| formula | symmetry | theory | remark | result |
|---|---|---|---|---|
| VO(OH) | No. 14 | r2SCAN+rVV10 | the magnetic order is undecided | net spin moment 0.50 μ_B/atom |
| Fe3V5O12 | No. 1 | r2SCAN+U | - | ΔE_f -2.21 eV/atom |